DFT results

compound & symmetry & theory & remark & result \\
\hline
SrSmCuSe₂S & Cmcm & HSE06 & 4f levels left out & calculated band gap 1.83 eV \\
CaLa8Co4 & C2/m & r2SCAN & - & states at the Fermi level 0.78 per eV per atom \\
BaLa₂In₃ & P4/mmm & r2SCAN & - & mean Bader basin volume (Ba) 30.7 Å³; mean Bader basin volume (La) 26.7 Å³; mean Bader basin volume (In) 38.8 Å³ \\
MnNiPdAu & I-4m2 & r2SCAN & - & mean Bader basin volume (Mn) 10.6 Å³; mean Bader basin volume (Ni) 11.9 Å³; mean Bader basin volume (Pd) 16.3 Å³; mean Bader basin volume (Au) 18.8 Å³ \\